When monoclinic yttrium scandium indium nitride YScInN3 (C2/m, No. 12) is calculated with WC, the calculated energy gap is 1.08 eV.

We ran HSE06@PBE on a two-dimensional crystal of As2Se3 (uniaxial Δa/a0 = +1.6%, with a the shortest lattice vector) and found that its calculated energy gap is 2.24 eV.

We ran HSE06@PBE on cubic ZrO2 (Fm-3m, No. 225) and found that its calculated energy gap is 5.37 eV. Experiment gives it a band gap of 5.8 eV (cubic fluorite, indirect).

When tetragonal barium strontium tungsten oxide BaSrW2O8 (I-4, No. 82) is calculated with HSE06, the calculated energy gap is 5.91 eV.